Computed values

* amorphous HfO2 with 6.7 OH groups/nm², C atom (bonded to H and 2 C; one of 5 alike) of intact adsorbed aniline, 0.84 nm⁻² coverage: HSE06 ΔSCF on r2SCAN+rVV10 geometries (remark: not checked against measurements; one small patch, and a learned potential made the glass) C 1s core-level shift (CLS) vs. C bonded to H and 2 C in gas-phase aniline, averaged over 5 such atoms -0.43 eV
* α-cristobalite SiO2(101) with 4.9 single silanols per nm², C atom (in C2H6OSSb; bonded to 2 H, O and C) of the adsorbed product of the step O-Sb(OEt)2* + H2S → O-Sb(OEt)(SH)* + EtOH (earlier: Sb(OEt)3 binds at O-H and loses OEt as EtOH), coverage 0.61 per nm²: PBEsol ΔSCF on r2SCAN+rVV10 geometries (remark: not checked against measurements; the product may have lower forms; less sure, as electrons probably drifted into a level that the hole pulls down) core-level C 1s binding-energy shift (relative to C bonded to 2 H, O and C in gaseous Sb(OEt)3) 0.25 eV